Calculated properties

Ag2Zn2TeO6 (C2/m) | DFT (r2SCAN) | volume 14 Å³ per atom
CuNa2LiO2 (I4/mmm) | hybrid DFT (HSE06) | calculated smallest direct gap 3.557 eV
Pb4GeTe5 (Immm) | DFT-PBEsol | elastic Debye temperature 197.4 K
GaNaFr2Cl6 (Fm-3m) | r2SCAN+D3(BJ)-ATM | highest zone-centre vibration of the computed cell 287.4 cm⁻¹